DFT results

According to HSE06, substitutional gold next to a silicon self-interstitial in Si-I (most stable configuration of each charge state) (remark: it may have changed its form) has a formation energy relative to the unstrained crystal at +2% biaxial strain in the (001) plane, most stable orientation, defect charge -1, Fermi energy at the valence band edge of -507 meV and a change in defect formation energy at +1% strain under uniaxial stress along [110] for charge state -1, most favorable orientation, Fermi level at the VBM of -172 meV.